Simulation summary

monoclinic Na2Co2(C2O4)3·2H2O (P21/c) by r2SCAN+U+rVV10 shifted to the HSE06 gap → threshold energy for direct absorption of 1 per micrometer 4.42 eV, computed E_onset − Eg 0.06 eV, threshold energy for direct absorption of 10 per micrometer 6.04 eV, α_dir(589 nm) 0.00 per μm, ideal solar conversion efficiency of a 0.5 micron thick PV cell without phonon-assisted absorption 0.0 %
tetragonal SrMnF4 (I41/a) by r2SCAN+U shifted to the HSE06 gap → threshold energy for direct absorption of 1 per micrometer 7.08 eV, computed E_onset − Eg 1.26 eV, threshold energy for direct absorption of 10 per micrometer 8.67 eV, α_dir(589 nm) 0.00 per μm, ideal solar conversion efficiency of a 0.5 micron thick PV cell without phonon-assisted absorption 0.0 %
C8H9N3O2 (P-1) by r2SCAN+rVV10 shifted to the HSE06 gap → threshold energy for direct absorption of 1 per micrometer 4.40 eV, computed E_onset − Eg 0.12 eV, threshold energy for direct absorption of 10 per micrometer 4.43 eV, α_dir(589 nm) 0.00 per μm, ideal solar conversion efficiency of a 0.5 micron thick PV cell without phonon-assisted absorption 0.0 %
rhombohedral RbK2SbF6 (R3) by r2SCAN shifted to the HSE06 gap → threshold energy for direct absorption of 1 per micrometer 5.90 eV, computed E_onset − Eg 0.01 eV, threshold energy for direct absorption of 10 per micrometer 6.02 eV, α_dir(589 nm) 0.00 per μm, ideal solar conversion efficiency of a 0.5 micron thick PV cell without phonon-assisted absorption 0.0 %
Na2UTaO6 (P4mm) by r2SCAN+U shifted to the HSE06 gap → threshold energy for direct absorption of 1 per micrometer 5.05 eV, computed E_onset − Eg 1.25 eV, threshold energy for direct absorption of 10 per micrometer 5.16 eV, α_dir(589 nm) 0.00 per μm, ideal solar conversion efficiency of a 0.5 micron thick PV cell without phonon-assisted absorption 0.0 %
triclinic C22H36F8I2N2O2 (P-1) by r2SCAN+rVV10 shifted to the HSE06 gap → threshold energy for direct absorption of 1 per micrometer 3.08 eV, computed E_onset − Eg 0.03 eV, threshold energy for direct absorption of 10 per micrometer 3.88 eV, α_dir(589 nm) 0.00 per μm, ideal solar conversion efficiency of a 0.5 micron thick PV cell without phonon-assisted absorption 0.7 %
orthorhombic ThSF2 (Pmmn) by r2SCAN shifted to the HSE06 gap → threshold energy for direct absorption of 1 per micrometer 4.06 eV, computed E_onset − Eg 0.05 eV, threshold energy for direct absorption of 10 per micrometer 4.39 eV, α_dir(589 nm) 0.00 per μm, ideal solar conversion efficiency of a 0.5 micron thick PV cell without phonon-assisted absorption 0.0 %
TlLaW2O8 (C2/m) by r2SCAN shifted to the HSE06 gap → threshold energy for direct absorption of 1 per micrometer 4.25 eV, computed E_onset − Eg 0.23 eV, threshold energy for direct absorption of 10 per micrometer 4.56 eV, α_dir(589 nm) 0.00 per μm, ideal solar conversion efficiency of a 0.5 micron thick PV cell without phonon-assisted absorption 0.0 %